Simulation summary

triclinic SnMo2SrAs6 in P-1 by r²SCAN -> density 6.42 g/cm³, energy above competing phases 255 meV/atom, cohesive energy 3.56 eV/atom, states at Fermi level 0.50 per eV per atom
trigonal Mn2GeTaSe6 in P3 by r2SCAN+rVV10 -> density 6.13 g/cm³, energy above competing phases 44 meV/atom, cohesive energy 4.25 eV/atom
hexagonal VP in P-6m2 by r2SCAN+rVV10 -> density 5.17 g/cm³, cohesive energy 5.12 eV/atom, states at Fermi level 0.274 per eV per atom; vs observed: VP (P63/mmc): density = 4.993 g/cm³ (X-ray)
orthorhombic VFeCs2S4 in F222 by r2SCAN+rVV10 -> density 3.34 g/cm³, energy above competing phases 360 meV/atom, cohesive energy 3.90 eV/atom
P3N5 in P-3 by r2SCAN+rVV10 -> density 3.13 g/cm³, cohesive energy 4.59 eV/atom; vs observed: P3N5 (phase not stated): density = 2.77 g/cm³ (crystal or theoretical maximum density)
trigonal Ru4B in P-3m1 by r²SCAN -> density 11.25 g/cm³, energy above competing phases 238 meV/atom, cohesive energy 6.18 eV/atom, states at Fermi level 0.94 per eV per atom
rhombohedral Sc4N in R-3m by r²SCAN -> density 3.33 g/cm³, energy above competing phases 13 meV/atom, cohesive energy 5.05 eV/atom, states at Fermi level 0.49 per eV per atom
monoclinic Ga2MgO2 in Cm by r²SCAN -> density 5.22 g/cm³, energy above competing phases 68 meV/atom, cohesive energy 4.46 eV/atom, states at Fermi level 0.09 per eV per atom
monoclinic Mg2Cu2O3 in Pm by r²SCAN -> density 5.32 g/cm³, energy above competing phases 35 meV/atom, cohesive energy 4.70 eV/atom, states at Fermi level 0.10 per eV per atom
triclinic CrPtZnO3 in P1 by r2SCAN+U -> density 8.79 g/cm³, energy above competing phases 82 meV/atom, states at Fermi level 0.10 per eV per atom
monoclinic SnAl2ZnO6 in Pc by r2SCAN+rVV10 -> density 5.44 g/cm³, energy above competing phases 64 meV/atom, cohesive energy 5.56 eV/atom
GdBi3O6 in P2/c by r2SCAN+rVV10 -> density 8.50 g/cm³, energy above competing phases 35 meV/atom, cohesive energy 4.84 eV/atom